the reaction Ir(CH2CH)(acac)* → Ir(CH2CH)* + acac* on Ir(100), acac: acetylacetonate | harmonic transition-state theory on RPBE//rev-vdW-DF2 | log10 of the forward rate constant in s⁻¹ (200 °C) 6.2 | log10 of the forward rate constant in s⁻¹ (300 °C) 7.6 | log10 of the forward rate constant in s⁻¹ (400 °C) 8.5 | log10 of the backward rate constant in s⁻¹ (300 °C, per site at unit coverages) 6.5
the reaction Ru(acac)2(CO)2* → Ru(acac)2(CO)* + CO* on Ru(10-15) precovered with 5.9 O per nm², 1.69 nm² cell, acac: acetylacetonate | harmonic transition-state theory on r²SCAN+rVV10//rev-vdW-DF2 (remark: the same calculation in rev-vdW-DF2 missed its lab check on clean surfaces' barriers; the layer rearranges into a higher form than its reference, and a lower one may exist; the search may have missed a lower arrangement of the layer; may be too fast, as any rise to the separated fragments isn't counted) | log10 of the forward rate constant in s⁻¹ (200 °C) 11.9 | log10 of the forward rate constant in s⁻¹ (300 °C) 12.1 | log10 of the forward rate constant in s⁻¹ (400 °C) 12.3
the reaction Rh(CH2CHCH2)3* + O* → Rh(CH2CHCH2)2(CH2CHCH)* + OH* on Rh(211) precovered with 7.9 O per nm², 1.78 nm² cell | harmonic transition-state theory on optB88-vdW//rev-vdW-DF2 (remark: the same calculation in rev-vdW-DF2 missed its lab check on clean surfaces' barriers; the layer rearranges into a higher form than its reference, and a lower one may exist; the barrier may be far too high, as the path may not begin at the reactant's lowest pose; may be too fast, as any rise to the separated fragments isn't counted) | log10 of the forward rate constant in s⁻¹ (200 °C, per site at unit coverages) -2.4 | log10 of the forward rate constant in s⁻¹ (300 °C, per site at unit coverages) 0.3 | log10 of the forward rate constant in s⁻¹ (400 °C, per site at unit coverages) 2.2
dissociation of Si₃H₈* into SiH₃SiH₂SiH₂* and H* on the Si-terminated C54 TiSi₂(111) surface precovered with 15.4 F atoms/nm², 1.36 nm² cell | harmonic transition-state theory on rev-vdW-DF2 (remark: this method missed its lab check on clean surfaces' barriers; the surface itself rearranges; the layer rearranges into a lower form than its reference; an adsorbed state may be short-lived; it may split as it lands; the layer has a lower arrangement that the search missed; counts from the reactant's rearranged layer; may include a further rebuilding of the surface) | log10 of the forward rate constant in s⁻¹ (200 °C) -3.3 | log10 of the forward rate constant in s⁻¹ (300 °C) -0.7 | log10 of the forward rate constant in s⁻¹ (400 °C) 1.1
elementary step RuH(PF₃)₂* → Ru(PF₃)₂* + H* at the Al/Ru-terminated (110) surface of RuAl | harmonic transition-state theory on rev-vdW-DF2 (remark: this method missed its lab check on barriers; the saddle has no imaginary mode on a rigid slab) | log10 of the forward rate constant in s⁻¹ (200 °C) 12.6 | log10 of the forward rate constant in s⁻¹ (300 °C) 12.6 | log10 of the forward rate constant in s⁻¹ (400 °C) 12.6
elementary step HCl* → Cl* + H* on the Al-terminated Al₃Ti(110) surface bearing 11.4 pre-adsorbed Cl per nm², 1.4 nm² cell | harmonic transition-state theory on r²SCAN+rVV10//rev-vdW-DF2 (remark: the same calculation in rev-vdW-DF2 missed its lab check on clean surfaces' barriers; the surface itself rearranges; the layer rearranges into a lower form than its reference; an adsorbed state may be short-lived; the layer has a lower arrangement that the search missed; counts from the reactant's rearranged layer; the top may be too high, as its layer is in a higher form than the reactant's; may include a further rebuilding of the surface) | log10 of the forward rate constant in s⁻¹ (200 °C) 5.7 | log10 of the forward rate constant in s⁻¹ (300 °C) 6.7 | log10 of the forward rate constant in s⁻¹ (400 °C) 7.3 | log10 of the backward rate constant in s⁻¹ (300 °C, per site at unit coverages) 1.1
Al(iPr-amd)(C₂H₅)* → Al(C₂H₅)* + iPr-amd* on Al-terminated NiAl(100), iPr-amd: N,N'-diisopropylacetamidinate | harmonic transition-state theory on r²SCAN+rVV10//rev-vdW-DF2 (remark: the same calculation in rev-vdW-DF2 missed its lab check on barriers; DFT didn't follow the whole path) | log10 of the forward rate constant in s⁻¹ (200 °C) 2.3 | log10 of the forward rate constant in s⁻¹ (300 °C) 4.2 | log10 of the forward rate constant in s⁻¹ (400 °C) 5.6 | log10 of the backward rate constant in s⁻¹ (300 °C, per site at unit coverages) -1.3
rearrangement of Hf(NH₂)Cl* into Hf(HCl)(NH)* on the Hf/N termination of HfN(100) | harmonic transition-state theory on RPBE//rev-vdW-DF2 | log10 of the forward rate constant in s⁻¹ (200 °C) -20.6 | log10 of the forward rate constant in s⁻¹ (300 °C) -14.4 | log10 of the forward rate constant in s⁻¹ (400 °C) -10.1 | log10 of the backward rate constant in s⁻¹ (300 °C) 11.8
reaction Mo(acac)3* + O* → Mo(CH3C(O)CC(CH3)O)(acac)2* + OH* on Mo(110) precovered with 6.8 O per nm², 1.75 nm² cell, acac: acetylacetonate | harmonic transition-state theory on optB88-vdW//rev-vdW-DF2 (remark: the same calculation in rev-vdW-DF2 missed its lab check on clean surfaces' barriers; close to its periodic image, so may depend on the cell's size; may be too fast, as any rise to the separated fragments isn't counted) | log10 of the forward rate constant in s⁻¹ (200 °C, per site at unit coverages) -7.7 | log10 of the forward rate constant in s⁻¹ (300 °C, per site at unit coverages) -3.9 | log10 of the forward rate constant in s⁻¹ (400 °C, per site at unit coverages) -1.1
reaction Ti(cyclo[CCHCHCHCH])* → Ti* + cyclo[CCHCHCHCH]* on Al-terminated γ-TiAl(110) precovered with 15.3 Al per nm², 1.37 nm² cell | harmonic transition-state theory on RPBE//rev-vdW-DF2 (remark: the surface itself rearranges; the layer rearranges into a higher form than its reference, and a lower one may exist; the barrier may be far too high, as the path may not begin at the reactant's lowest pose; only an estimate, as no saddle converged) | log10 of the forward rate constant in s⁻¹ (200 °C) -8.4 | log10 of the forward rate constant in s⁻¹ (300 °C) -4.6 | log10 of the forward rate constant in s⁻¹ (400 °C) -1.9
the reaction MoBr4* → MoBr3* + Br* on Si-terminated tetragonal MoSi2(112) precovered with 5.6 I per nm², 1.24 nm² cell | harmonic transition-state theory on optB88-vdW//rev-vdW-DF2 (remark: the same calculation in rev-vdW-DF2 missed its lab check on clean surfaces' barriers; the surface itself rearranges; the layer rearranges into a higher form than its reference, and a lower one may exist; the search may have missed a lower arrangement of the layer; may be too fast, as any rise to the separated fragments isn't counted) | log10 of the forward rate constant in s⁻¹ (200 °C) 4.7 | log10 of the forward rate constant in s⁻¹ (300 °C) 6.0 | log10 of the forward rate constant in s⁻¹ (400 °C) 7.0 | log10 of the reaction probability per collision from the gas (300 °C, if the layer doesn't block it) -12.8
cleavage of SiH₂I₂* into SiHI₂* + H* on a tetragonal WSi₂(112) slab terminated by Si and pre-covered by 6.4 CH per nm², 1.24 nm² cell | harmonic transition-state theory on rev-vdW-DF2 (remark: this method missed its lab check on clean surfaces' barriers; the surface itself rearranges; the layer rearranges into a higher form than its reference, and a lower one may exist; the saddle is mainly another motion than the bond's breaking) | log10 of the forward rate constant in s⁻¹ (200 °C) 5.9 | log10 of the forward rate constant in s⁻¹ (300 °C) 7.0 | log10 of the forward rate constant in s⁻¹ (400 °C) 7.7 | log10 of the backward rate constant in s⁻¹ (300 °C, per site at unit coverages) -0.8
reaction Cu(dmap)2* → Cu(dmap)* + dmap* on Al/Cu-terminated θ-CuAl2(101), dmap: 1-dimethylamino-2-propoxide | harmonic transition-state theory on r²SCAN+rVV10//rev-vdW-DF2 (remark: the same calculation in rev-vdW-DF2 missed its lab check on barriers; a bond is so stretched that an adsorbate may be little more than its pieces; it probably has a faster way to split) | log10 of the forward rate constant in s⁻¹ (200 °C) 10.4 | log10 of the forward rate constant in s⁻¹ (300 °C) 10.7 | log10 of the forward rate constant in s⁻¹ (400 °C) 10.9
SiH₃SiH₂* dissociation into SiH₃* and SiH₂* on the Si/Ti-terminated Ti₅Si₃(0001) surface | harmonic transition-state theory on RPBE//rev-vdW-DF2 (remark: the program warned about an electronic state; an earlier saddle may be higher) | log10 of the forward rate constant in s⁻¹ (200 °C) 6.3 | log10 of the forward rate constant in s⁻¹ (300 °C) 7.5 | log10 of the forward rate constant in s⁻¹ (400 °C) 8.3 | log10 of the backward rate constant in s⁻¹ (300 °C, per site at unit coverages) 1.1
the reaction CH3C(C)(CH2)NH2* → CH3C(CH2)NH2* + C* on Pt(111) | harmonic transition-state theory on r²SCAN+rVV10//rev-vdW-DF2 (remark: the same calculation in rev-vdW-DF2 missed its lab check on barriers) | log10 of the forward rate constant in s⁻¹ (200 °C) 7.4 | log10 of the forward rate constant in s⁻¹ (300 °C) 8.7 | log10 of the forward rate constant in s⁻¹ (400 °C) 9.5 | log10 of the backward rate constant in s⁻¹ (300 °C, per site at unit coverages) 2.4
the reaction NH3* + F* → NH2* + HF* on Al/Cu-terminated η2-CuAl(001) (axes b < c < a) | harmonic transition-state theory on r²SCAN+rVV10//rev-vdW-DF2 (remark: the same calculation in rev-vdW-DF2 missed its lab check on barriers; a lower minimum lies just before the saddle) | log10 of the forward rate constant in s⁻¹ (200 °C, per site at unit coverages) -7.2 | log10 of the forward rate constant in s⁻¹ (300 °C, per site at unit coverages) -3.8 | log10 of the forward rate constant in s⁻¹ (400 °C, per site at unit coverages) -1.4
reaction Co(iPr-dad)2* → Co(CH3CH(CH3)NCHCNCH(CH3)CH3)(iPr-dad)* + H* on Si-terminated CoSi2(111) precovered with 5.4 Cl per nm², 1.49 nm² cell, iPr-dad: 1,4-diisopropyl-1,4-diazabutadiene | harmonic transition-state theory on RPBE//rev-vdW-DF2 (remark: the barrier may be too high, as the path starts above the reactants' lowest state; may be too fast, as any rise to the separated fragments isn't counted; the reactant is unbound in this method, so this means little) | log10 of the forward rate constant in s⁻¹ (200 °C) 3.8 | log10 of the forward rate constant in s⁻¹ (300 °C) 5.5 | log10 of the forward rate constant in s⁻¹ (400 °C) 6.7
surface reaction Al(CH₃)₂Cl(ads) → Al(CH₃)₂(ads) + Cl(ads) on Al/Rh-terminated RhAl(110) with 15.8 Rh adatoms per nm², 1.01 nm² cell | harmonic transition-state theory on rev-vdW-DF2 (remark: this method missed its lab check on clean surfaces' barriers; an adsorbed state may be short-lived; it may split as it lands; may be too fast, as any rise to the separated fragments isn't counted) | log10 of the forward rate constant in s⁻¹ (200 °C) 9.9 | log10 of the forward rate constant in s⁻¹ (300 °C) 10.3 | log10 of the forward rate constant in s⁻¹ (400 °C) 10.6
surface Co(CO)₄ splitting into Co(CO)₃ and CO, all adsorbed, on Al/Co-terminated CoAl(110) precovered with 2.2 CH₃CH(CH₂)CH₃ per nm², 0.91 nm² cell | harmonic transition-state theory on RPBE//rev-vdW-DF2 (remark: it may split as it lands; may be too fast, as any rise to the separated fragments isn't counted) | log10 of the forward rate constant in s⁻¹ (200 °C) 12.3 | log10 of the forward rate constant in s⁻¹ (300 °C) 12.3 | log10 of the forward rate constant in s⁻¹ (400 °C) 12.4
reaction Ni(dmap)2* → Ni(dmap)* + dmap* on Ni/Si-terminated NiSi(111), dmap: 1-dimethylamino-2-propoxide | harmonic transition-state theory on RPBE//rev-vdW-DF2 | log10 of the forward rate constant in s⁻¹ (200 °C) 10.7 | log10 of the forward rate constant in s⁻¹ (300 °C) 11.0 | log10 of the forward rate constant in s⁻¹ (400 °C) 11.2 | log10 of the backward rate constant in s⁻¹ (300 °C, per site at unit coverages) 3.8 | log10 of the reaction probability per collision from the gas (300 °C) 0.0
the reaction CH2NH2* → CH2* + NH2* on Si-terminated Mo5Si3(110) | harmonic transition-state theory on rev-vdW-DF2 (remark: this method missed its lab check on barriers) | log10 of the forward rate constant in s⁻¹ (200 °C) 2.0 | log10 of the forward rate constant in s⁻¹ (300 °C) 4.0 | log10 of the forward rate constant in s⁻¹ (400 °C) 5.3 | log10 of the backward rate constant in s⁻¹ (300 °C, per site at unit coverages) -4.2
reaction SiH₃Cl* → SiH₃* + Cl* on Ni-terminated δ-Ni₂Si(100) (axes b < a < c) precovered with 5.7 CO per nm², 1.05 nm² cell | harmonic transition-state theory on RPBE//rev-vdW-DF2 (remark: the layer rearranges into a higher form than its reference, and a lower one may exist; it may split as it lands; the barrier may be too high, as the path starts above the reactants' lowest state; no saddle was found on the path) | log10 of the forward rate constant in s⁻¹ (200 °C) -0.2 | log10 of the forward rate constant in s⁻¹ (300 °C) 2.2 | log10 of the forward rate constant in s⁻¹ (400 °C) 3.9
reaction Ta(CH3O)N* + H* → TaN* + CH3OH* on N-terminated ε-TaN(10-11) | harmonic transition-state theory on r²SCAN+rVV10//rev-vdW-DF2 (remark: the same calculation in rev-vdW-DF2 missed its lab check on barriers; a much lower path may exist) | log10 of the forward rate constant in s⁻¹ (200 °C, per site at unit coverages) -21.9 | log10 of the forward rate constant in s⁻¹ (300 °C, per site at unit coverages) -15.9 | log10 of the forward rate constant in s⁻¹ (400 °C, per site at unit coverages) -11.7 | log10 of the backward rate constant in s⁻¹ (300 °C, per site at unit coverages) 3.2
Cl elimination from adsorbed SiH₂Cl₂ to adsorbed SiH₂Cl on Si-terminated PtSi(011) (lattice axes b < a < c) carrying 5.1 F/nm², 1.58 nm² cell | harmonic transition-state theory on optB88-vdW//rev-vdW-DF2 (remark: the same calculation in rev-vdW-DF2 missed its lab check on clean surfaces' barriers) | log10 of the forward rate constant in s⁻¹ (200 °C) -8.0 | log10 of the forward rate constant in s⁻¹ (300 °C) -4.6 | log10 of the forward rate constant in s⁻¹ (400 °C) -2.2 | log10 of the reaction probability per collision from the gas (300 °C, if the layer doesn't block it) -16.7